{"compound": "Ag2Al3", "space_group": "R-3m", "system": "(10-11) surface, 5.1 Å film", "method": "PET-MAD-S 1.6 (machine-learned potential)", "specific surface energy [J/m2]": 1.00}
{"compound": "tetragonal Fe2Co3Pt5 intermetallic", "space_group": "P4/mmm, no. 123", "system": "(110) slab, thickness t = 7.6 Å", "method": "PET-OMat-S (machine-learned potential)", "specific surface energy [J/m2]": 2.18}
{"compound": "Hf4VC5", "space_group": "I4/mmm", "system": "(110) surface, 9.1 Å film", "method": "rev-vdW-DF2", "remark": "doubtful: it includes the strain energy of another functional's geometry", "specific surface energy [J/m2]": 1.94}
{"compound": "(11-20)-oriented rhombohedral barium platinum aluminum phosphide Ba2Pt6AlP surface", "space_group": "R-3m, no. 166", "system": "thickness t = 9.8 Å", "method": "WC", "remark": "doubtful: it includes the strain energy of another functional's geometry", "specific surface energy [J/m2]": 1.26}
{"compound": "Pt3Cu4", "space_group": "I4/mmm", "system": "(100) surface, 4.1 Å film", "method": "MEAM (force field)", "specific surface energy [J/m2]": 1.74}
{"compound": "(0001)-oriented trigonal titanium tin oxide Ti6Sn2O surface", "space_group": "P-3m1, no. 164", "system": "thickness t = 18.9 Å", "method": "PBEsol", "specific surface energy [J/m2]": 1.98}
{"compound": "(010)-oriented orthorhombic ytterbium bromide YbBr2 surface", "space_group": "Pnnm, no. 58", "system": "thickness t = 10.1 Å", "method": "r2SCAN", "specific surface energy [J/m2]": 0.30}
{"compound": "tetragonal AgIn2Sn2 intermetallic", "space_group": "I4mm, no. 107", "system": "(100) slab, thickness t = 13.0 Å", "method": "HISS", "remark": "doubtful: it includes the strain energy of another functional's geometry", "specific surface energy [J/m2]": 0.39}
{"compound": "cubic ScHfIrCo intermetallic", "space_group": "F-43m, no. 216", "system": "(110) slab, thickness t = 9.0 Å", "method": "PET-OMat-S (machine-learned potential)", "specific surface energy [J/m2]": 1.62}
{"compound": "HfVO4", "space_group": "C2/m", "system": "(100) surface, 18.1 Å film", "method": "r2SCAN", "specific surface energy [J/m2]": 1.11}
{"compound": "hcp Co", "space_group": "P63/mmc", "system": "(0001) surface, 17.9 Å film", "method": "PBEsol", "specific surface energy [J/m2]": 2.52, "experiment": "Co (β (HCP), P63/mmc): mean surface energy = 2.1 J/m²"}
{"compound": "(11-20)-oriented rhombohedral lithium ruthenium oxide LiRuO3 surface", "space_group": "R-3c, no. 167", "system": "thickness t = 10.1 Å", "method": "optPBE-vdW", "remark": "doubtful: it includes the strain energy of another functional's geometry", "specific surface energy [J/m2]": 1.25}
{"compound": "(10-10)-oriented hexagonal scandium ruthenium phosphide Sc6RuP2 surface", "space_group": "P-62m, no. 189", "system": "thickness t = 6.2 Å", "method": "PBEsol", "specific surface energy [J/m2]": 1.17}
{"compound": "hexagonal LaYNi4Sn2 intermetallic", "space_group": "P-6m2, no. 187", "system": "(11-20) slab, thickness t = 10.9 Å", "method": "vdW-DF2", "remark": "doubtful: it includes the strain energy of another functional's geometry", "specific surface energy [J/m2]": 0.90}
{"compound": "(010)-oriented orthorhombic Sn2InPd2RhY3 surface", "space_group": "Amm2, no. 38", "system": "thickness t = 19.9 Å", "method": "r2SCAN", "specific surface energy [J/m2]": 1.33}
{"compound": "tetragonal Mg3Sc4Ru intermetallic", "space_group": "P4/mmm, no. 123", "system": "(110) slab, thickness t = 9.1 Å", "method": "PET-OMat-S (machine-learned potential)", "specific surface energy [J/m2]": 1.12}
{"compound": "rhombohedral AuCu2Sn3 intermetallic", "space_group": "R-3, no. 148", "system": "(11-20) slab, thickness t = 3.6 Å", "method": "HSE06", "remark": "doubtful: it includes the strain energy of another functional's geometry", "specific surface energy [J/m2]": 0.61}
{"compound": "tetragonal Ir8Co intermetallic", "space_group": "I4/mmm, no. 139", "system": "(100) slab, thickness t = 4.0 Å", "method": "PBEsol", "specific surface energy [J/m2]": 3.30}
{"compound": "(001)-oriented orthorhombic titanium vanadium germanide TiVGe surface", "space_group": "Pnma, no. 62", "system": "thickness t = 12.0 Å", "method": "PET-MAD-S 1.6 (machine-learned potential)", "specific surface energy [J/m2]": 2.52}
{"compound": "MnTiF6", "space_group": "Fm-3m", "system": "(001) surface, 7.9 Å film", "method": "r2SCAN", "specific surface energy [J/m2]": 0.28}
{"compound": "LuZnSn2", "space_group": "P4/nmm", "system": "(100) surface, 4.3 Å film", "method": "SevenNet-0 (machine-learned potential)", "specific surface energy [J/m2]": 0.61}
{"compound": "HfPdCu", "space_group": "I4mm", "system": "(110) surface, 9.5 Å film", "method": "BEEF-vdW", "remark": "doubtful: it includes the strain energy of another functional's geometry", "specific surface energy [J/m2]": 1.62}
{"compound": "monoclinic PtAg2 intermetallic", "space_group": "P2/m, no. 10", "system": "(100) slab, thickness t = 13.9 Å", "method": "WC", "remark": "doubtful: it includes the strain energy of another functional's geometry", "specific surface energy [J/m2]": 1.18}
{"compound": "Se", "space_group": "Cmcm", "system": "(110) surface, 8.7 Å film", "method": "PBEsol", "specific surface energy [J/m2]": 0.29, "experiment": "Se (P3121): mean surface energy = 0.291 J/m² (sessile drop)"}
{"compound": "(001)-oriented monoclinic zirconium palladium selenide Zr2PdSe6 surface", "space_group": "C2/m, no. 12", "system": "thickness t = 10.1 Å", "method": "r2SCAN", "specific surface energy [J/m2]": 0.65}
{"compound": "AuZn4Ga", "space_group": "P4/mmm", "system": "(110) surface, 9.7 Å film", "method": "PET-OMat-S (machine-learned potential)", "specific surface energy [J/m2]": 0.37}
{"compound": "(10-10)-oriented trigonal sodium iridium sulfide NaIrS2 surface", "space_group": "P-3m1, no. 164", "system": "thickness t = 12.6 Å", "method": "PET-MAD-S 1.6+D3(BJ) (machine-learned potential)", "specific surface energy [J/m2]": 1.16}
{"compound": "MgScPtAu", "space_group": "F-43m", "system": "(110) surface, 4.6 Å film", "method": "MS0", "remark": "doubtful: it includes the strain energy of another functional's geometry", "specific surface energy [J/m2]": 1.27}
{"compound": "(010)-oriented monoclinic calcium aluminum tantalum oxide Ca2AlTaO6 surface", "space_group": "P21/c, no. 14", "system": "thickness t = 10.8 Å", "method": "r2SCAN+rVV10", "specific surface energy [J/m2]": 1.85}
{"compound": "(100)-oriented tetragonal tin selenide SnSe surface", "space_group": "I4/m, no. 87", "system": "thickness t = 11.4 Å", "method": "mBEEF", "remark": "doubtful: it includes the strain energy of another functional's geometry", "specific surface energy [J/m2]": 0.04}
{"compound": "Ti2TaW2Mo4", "space_group": "C2/m", "system": "(001) surface, 13.4 Å film", "method": "r2SCAN", "specific surface energy [J/m2]": 2.69}
{"compound": "(0001)-oriented hcp Ba surface", "space_group": "P63/mmc, no. 194", "system": "thickness t = 3.6 Å", "method": "r2SCAN+D3(BJ)", "specific surface energy [J/m2]": 0.40}